Computed values

When NiCo₃O₇ (space group P1̄) is calculated with r2SCAN, the incompressibility is 225 GPa. We ran r²SCAN+rVV10 on Zn₃Al₅SiSb₃Te₄ (space group Pm) and found that its incompressibility is 55 GPa. We ran r2SCAN on Ta₅Al₃ (space group P4̄m2) and found that its mean atomic volume is 17.1 Å^3/atom. We ran r2SCAN on LiC₆ (space group P6₃/mmc) and found that its phonon-limited resistivity at 300 K along the most conductive direction (r2SCAN) is 2.76 μΩ·cm. We ran r²SCAN+rVV10 on MnHf₄S₈ (space group F4̄3m) and found that its mean atomic volume is 21.5 Å^3/atom. When SrGaAsTe (space group Cmc2₁) is calculated with r2SCAN, the high-frequency dielectric constant ε∞ (r2SCAN) is 9.21. When ordered Ga₀.₂Al₀.₈As (space group P3m1) is calculated with r²SCAN+rVV10, the G-modulus is 45 GPa and the Young modulus is 112 GPa. When Ba2SbBr (space group Fd-3m) (temperature: 300) is calculated with r²SCAN+rVV10, the lattice thermal conductivity along [001] at 300 K obtained by solving the BTE with r2SCAN force constants is 0.99 W/m-K. When ordered W₀.₅Mo₀.₅S₂ (space group Pmma) is calculated with r²SCAN+D4, the formation enthalpy is -0.96 eV/atom. When copper dichloride (space group Pnnm) is calculated with HSE06, the calculated band gap is 2.90 eV. We ran r2SCAN on MgNi6As4 (space group P-6m2) and found that its G-modulus is 37 GPa and its Young modulus is 103 GPa. We ran r²SCAN+rVV10 on Pt₅Hf₄GeS₂₀ (space group C2/m) and found that its calculated density is 6.37 g/cm3 and its cohesive energy per atom is 5.06 eV/atom. When Be7SiN6 (space group Pmm2) is calculated with r2SCAN, the high-frequency dielectric constant ε∞ (r2SCAN) is 4.36. We ran HSE06 on MgSiTeO₆ (space group P4₂nm) and found that its calculated band gap is 3.77 eV. When Na₂AgAl₃Te₆ (space group C2/c) (temperature: 300) is calculated with Boltzmann equation in PET-MAD, on a structure that the potential relaxed and DFT didn't, the ratio of coherences' conductivity κC to total lattice thermal conductivity at 300 K (Boltzmann equation, machine-learned force field) is 52.22 %, the 4ph share of the total scattering rate of heat-carrying phonons at 300 K (phonon BTE with an ML potential) is 21.1 %, the phonon mean free path at 50% cumulative lattice thermal conductivity at 300 K (BTE, machine-learning potential) is 3.8 nm, the κL along a at 300 K (MLIP, BTE) is 0.41 W/m-K, the lattice thermal conductivity κb at 300 K from BTE calculations with an ML potential is 0.37 W/m-K and the κL along c at 300 K (MLIP-BTE) is 0.23 W/m-K. We ran r2SCAN on Al3Ti4Ta2NbO20 (space group Cm) and found that its calculated density is 5.61 g/cm3, its energy relative to competing phases is 30 meV per atom and its cohesive energy per atom is 6.82 eV/atom.